Computed values

Pd2CuP (Pnma) by DFT (r2SCAN) => DOS at the Fermi level 0.36 per eV per atom
La2Zn3Ga4Sn (P-4m2) by DFT (r2SCAN) => second-order elastic constant C11 111 GPa, second-order elastic constant C12 44.2 GPa, second-order elastic constant C13 56.3 GPa, second-order elastic constant C33 130 GPa, second-order elastic constant C66 47.1 GPa
GdCu6 (Pnma) by DFT (r2SCAN) => average QTAIM atomic volume of Gd 16.4 Å^3, average QTAIM atomic volume of Cu 13.7 Å^3
KGaF4 (Pnma) by r2SCAN shifted to the HSE06 gap => long-wavelength index of refraction 1.41, ε_inf 1.99, n at 589 nm 1.42, optical birefringence (λ → ∞) 0.008, birefringence at 589 nm 0.009, Abbe coefficient 100